Task: estimate the RPBE at r2SCAN's lattice result for a beryllium–silicon defect pair (Be_Ga–Si_Ga) in monoclinic Ga2O3 (charge 0, at a 4-fold site of Ga, C1 symmetry, local vibrational mode: the 2nd highest of 4) (remark: its lab check passed, but had no case like this).
Answer: harmonic wavenumber 866 cm-1

Q: What does PBEsol at r2SCAN's lattice give for a carbon–nitrogen defect pair (C_O–N_O) in sapphire (Al2O3) (charge +2, C1 symmetry, local vibrational mode: the highest of 2, shared by the defect's C and N) (remark: its lab check passed, but had no case like this)?
A: The harmonic wavenumber is 1127 cm-1.

Q: What does PBEsol give for the band of the antisymmetric N-C stretch of CH3 bonded to N (mixed with the rock of CH3 bonded to N; the higher in wavenumber of 2 such; 4 modes per cell) at the reacting site after the step Hf(NMe2)4 → Hf(NMe2)3* + NMe2* on adsorbate-free Ru(0001) (1.0 nm² surface cell) (remark: such values missed their lab check in r2SCAN+rVV10; the product may have lower forms)?
A: The harmonic wavenumber (intensity-weighted mean) is 1169 cm-1.

Q: What does r2SCAN give for Al on Ga's site next to Si on Ga's site in wurtzite GaN (space group P63mc) (charge +1, Cs symmetry, local vibrational mode: the 5th highest of 9 found about its light atoms, shared by the defect's Al and Si, in a phonon gap) (remark: its lab check passed, but had no case like this; further local modes may be missing)?
A: The harmonic wavenumber is 429 cm-1 and the harmonic wavenumber (³⁰Si in place of ²⁸Si at the defect's Si) is 426 cm-1.